Calculated properties

Y3AlSe2(001) [#71], 12.7-Å-thick slab by HSE06 (remark: doubtful: it includes the strain energy of another functional's geometry) -> E_surf 1.00 J m⁻²
Cr3Si-type V3Ni, W incorporated on the Ni sublattice, 1/8 substitution by vdW-DF-cx (remark: doubtful: it includes the strain energy of another functional's geometry) -> substitutional energy 0.79 eV
LaPt6Ga4 [#187], Hg incorporated on the Ga sublattice (9-fold site), 1/12 substitution by r²SCAN -> cell length a 7.368 Å, c-axis lattice parameter 3.996 Å, doped-site bond distance d_avg, averaged over the 9 nearest neighbours 2.757 Å, ΔV/V (per-atom volumes) 1.973 %
In3Ga2PAs4 [#8], neutral Ga on the As site (site 2 of 4), 30-atom supercell, referenced to the pure elements by r²SCAN (remark: doubtful) -> formation energy 2.16 eV
ScNi2Sb(10-10) [#194], 7.2-Å-thick slab by r²SCAN+rVV10 -> electronic density of states near the Fermi level (within about 0.2 eV) 0.642 states/eV per atom
Cu2STe [#122] by GGA-PBEsol -> electronic density of states near the Fermi level (within about 0.4 eV) 0.681 states/eV per atom
Na3CrSiCO7 [P21/m] by AM05 (remark: doubtful: it includes the strain energy of another functional's geometry) -> formation enthalpy -1.98 eV/atom
TiMo [#59] by v2-sregTM -> calculated electronic band gap 0.00 eV
TaFePd14 [#123], Pt incorporated on the Pd sublattice (site 4 of 5), 1/28 substitution by MS-PBEl -> electronic density of states near the Fermi level (within about 0.4 eV) 0.968 states/eV per atom, spin polarisation near the Fermi level -9.90 %, net μ_spin per cell 9.316 μ_B, maximum local spin moment 3.471 μ_B
Ca3Ag8 [#229], Sr incorporated on the Ca sublattice, doped with 8.33% strontium by r²SCAN+rVV10 -> calculated highest occupied to lowest unoccupied eigenvalue gap 0.000 eV
In4Al2N5As [Cm], neutral Al vacancy (4-fold site), 36-atom cell, from the pure elements by LDA (remark: doubtful: it includes the strain energy of another functional's geometry) -> formation energy 6.66 eV
HfCoGe [#129], neutral Ge vacancy, 24-atom supercell, referenced to the pure elements by HSE06 (remark: doubtful: it includes the strain energy of another functional's geometry) -> formation energy 3.65 eV